{"compound": "zinc blende Si0.5Ge0.5", "method": "rSCAN", "remark": "doubtful: it includes the strain energy of another functional's geometry", "energy relative to the P4322 order [meV/atom]": 4.573}